Simulation summary

Compound & Symmetry & System & Functional & Volume [Å3/atom] \\
\hline
ruthenium iridium oxide RuIrO₄ & P2₁/c, no. 14 & biaxial ε∥ = -3%, (001) plane & DFT-PBEsol & 9.2 \\